Computed values

Ti2VIr2CoAl2 (I-4, no. 82) / BEEF-vdW / net spin moment: 0.39 μB per atom
Co2AgNi5 (P2, no. 3), ε_biax = +1.5% in the (001) plane / DFT (r2SCAN) / net spin moment: 0.89 μB per atom
Ba2GdNbO6 (Fm-3m, no. 225) / r2SCAN+SOC / net spin moment: 0.70 μB per atom
CdMnS2 (Cm, no. 8) / DFT (r2SCAN) / net spin moment: 0.00 μB per atom